Simulation summary

silicon (100)-(2×1) surface with one OH group and one hydrogen atom per dimer and the groups lined up on one side of the row, gain peak (mostly the symmetric C-H stretch of CH3 bonded to Si) in the infrared difference spectrum (after less before, reacting groups only, field normal to the surface, 20 cm-1 line width) of the step O-H* + SiMe3(NMe2) → O-SiMe3* + HNMe2, 1.2 nm² surface cell
functional: r2SCAN+rVV10
remark: the product may have lower forms
harmonic frequency: 3014 cm-1

amorphous InGaZnO4 of low density (5.53 g/cm³), O atom (bonded to 2 In and 1 Ga at 1.80 to 2.27 Å), defect-free, quenched sample 4
functional: r2SCAN
remark: such values missed their lab check; a learned potential made the glass
¹⁷O quadrupole coupling C_Q (eQV_zz/h): 5.11 MHz
EFG asymmetry parameter η: 0.69

methyl-functionalized amorphous SiO2 (model of SiOCH) with 2.8 Si-CH3/nm² and 1.4 OH/nm², reaction O-H* + Ru(dmbd)(CO)3 → O-Ru(CO)3(dmbd·H)* (Ru(dmbd)(CO)3 = tricarbonyl(2,3-dimethylbutadiene)ruthenium) at a full inhibitor layer of acetic acid (bound by AcOH + OH* → C2H3O2* + H2O; 0.7 per nm²), surface cell area 1.45 nm²
functional: optB88-vdW//r2SCAN+rVV10
remark: not checked against measurements; an unconfirmed saddle; one patch of a glass that a learned potential made; the slab may have a lower form
ETS − E(separated reactants): 1.58 eV
activation energy from the adsorbed state: 2.42 eV
TS energy on the inhibited surface relative to that on the uninhibited surface, each at its best site: 1.28 eV

AlN(0001), with NH2 on three in four of the top Al atoms and NH3 on the rest, carrying the product of N-H* + Ru(EtCp)2 → N-Ru(EtCp)* + EtCpH, H2 adsorbed, 10 Pa gas pressure, 1.00 nm² cell
functional: transition-state theory on rev-vdW-DF2//r2SCAN+rVV10
remark: not checked against measurements; the polar slab has an unscreened field; the precursor's own reaction is doubtful; the reference surface relaxed to a lower form
log10 θ_mol,eq (fractional, non-reactive) at 250 °C: -7.3

polar o-HfO2 with 3.12% of the cations replaced by Sr and 1.56% of the O sites left vacant as compensation, (111) film, +2% biaxial strain, Hf31SrO63 SQS cell, homogeneous polarization switching via the tetragonal phase
functional: r2SCAN+rVV10
remark: this method missed its lab check; the tetragonal structure is no minimum here, so the path may pass by others; real films switch at far lower fields
intrinsic coercive field from the maximum slope of the switching path, forward: 12.4 MV/cm
intrinsic Ec from the steepest slope of the path (backward): 8.7 MV/cm

polar orthorhombic HfO2 (space group Pca2_1) with 3.12% of the cations replaced by Lu and 3.12% by Ta, fully relaxed Hf30LuTaO64 supercell, one special quasi-random structure
functional: r2SCAN+rVV10
remark: not checked against measurements
isotropic aggregate bulk modulus, (KV + KR)/2: 226 GPa
arithmetic mean of the Voigt and Reuss shear moduli: 120 GPa

wurtzite AlN with Cr on 16.7% of the cation sites, stress-free, one quasi-random Al40Cr8N48 cell
functional: HSE06
ε11^S (static, ⊥ c): 9.54
static dielectric tensor component ε33 at fixed strain: 10.61

bare Mo(110), reaction MoO2Cl2 → MoO2Cl* + Cl* at a full inhibitor layer of ethanethiol (bound by EtSH → C2H5S* + ½ H2; 5.9 per nm²), less one molecule per cell,, 1.54 nm² cell, gas at 10 Pa
functional: transition-state theory on rev-vdW-DF2//r2SCAN+rVV10
remark: not checked against measurements; from a constrained structure, not a true saddle; the rate leaves out the wait in a deeper state, so may be far too fast; the top may be a constrained point on the way into the layer; with estimated vibrations
log10 of the back-reaction rate constant in s⁻¹ at 400 °C: -5.1
log10 of the reaction probability per impingement at T = 400 °C: -0.2